Simulation summary

Q: What does r2SCAN+rVV10 give for Th₃AuAsSe(010) in Imm2?
A: The work function is 3.20 eV.

Q: What does r²SCAN give for Ti₃W₆Co(105) in P4/mmm?
A: The work function is 4.66 eV.

Q: What does r²SCAN give for Fe₂CoIr₃(310) in Cmmm?
A: The work function is 4.44 eV.

Q: What does GGA-PBEsol give for the (110) surface of L10 NiPd in P4/mmm?
A: The work function is 5.09 eV.